LuNiGa₂ (Cmcm, #63) by PET-OMat-S (machine-learned potential) -> volume per atom 16.6 Å³/atom
LaGaAl₃ (I4mm, #107) by PET-OMAD-S (machine-learned potential) -> volume per atom 20.0 Å³/atom
Mg3Y3RhPd2 (P-62m) by r2SCAN -> volume per atom 21.4 Å³/atom
TiIrRh2 (P4/mmm) by PET-MAD-S 1.6 (machine-learned potential) -> volume per atom 14.1 Å³/atom
Ca3ZnAl3Ge2 (P-62m) by MACE-MPA-0 (machine-learned potential) -> volume per atom 21.0 Å³/atom
Y2Cu2Ga (Immm) by r2SCAN -> volume per atom 19.6 Å³/atom
ilmenite-type MgSnO3 (R-3) by CAM-B3LYP -> volume per atom 11.2 Å³/atom
PbAtI (Cm, #8) by rVV10 -> volume per atom 44.0 Å³/atom
IrCoGe₄ (P4/mmm, #123) by MACE-MPA-0 (machine-learned potential) -> volume per atom 16.4 Å³/atom
GaAl3As3Bi (R3m) by PET-OMAD-S (machine-learned potential) -> volume per atom 24.9 Å³/atom
Mn₄Ir₂Rh₄Pt₂Al₃Ga (Fmm2, #42) by PBEsol -> volume per atom 13.6 Å³/atom
Ca8Mg2Rh (C2/m) by r2SCAN -> volume per atom 33.9 Å³/atom